compound & space group & case & theory & result \\
\hline
AlN & P63mc & ordered alloy with Mg on 1 of 8 Al sites, wurtzite structure, neutral Al7MgN8 cell of symmetry P3m1, in tension along [0001], other stresses relaxed & r²SCAN & energy relative to the unstrained structure at 1% tensile strain 0.9 meV/atom; energy relative to the unstrained structure at 2.5% tensile strain 5.8 meV/atom; energy relative to the unstrained structure at 5% tensile strain 24.0 meV/atom; energy relative to the unstrained structure at 7.5% tensile strain 55.1 meV/atom; energy relative to the unstrained structure at 10% tensile strain 98.4 meV/atom; energy relative to the unstrained structure at 12.5% tensile strain 151.8 meV/atom \\
CdTe & F-43m & in shear on (111) along [11-2], other stresses relaxed & r²SCAN & E$_{strain}$ at shear strain γ = 21% 39.7 meV/atom; E$_{strain}$ at shear strain γ = 24.5% 51.7 meV/atom; E$_{strain}$ at shear strain γ = 28% 64.4 meV/atom; E$_{strain}$ at shear strain γ = 31.5% 78.0 meV/atom; E$_{strain}$ at shear strain γ = 35% 92.1 meV/atom; E$_{strain}$ at shear strain γ = 38.5% 106.8 meV/atom \\